Calculated properties

1. C26H18Se2 (space group P-1, #2): DFT-LDA calculated Eg (direct) 1.909 eV
2. ScCo2Ga4 (space group R-3m, #166): r2SCAN meta-GGA ρ_calc 7.229 g/cm³, average nearest-neighbor distance ⟨dNN⟩ 2.464 Å, a 4.155 Å, lattice constant c 20.36 Å, mean distance d_avg of the 11 nearest atoms from the Co site 2.658 Å
3. NiCu4Al5 (space group P3m1, #156): r2SCAN meta-GGA average DOS within approximately ±0.2 eV of the Fermi level 0.353 states/eV per atom
4. La2OS2 (space group P4/nmm, #129): r2SCAN+D3(BJ) hole effective mass mh* harmonically averaged over directions 1.190 m0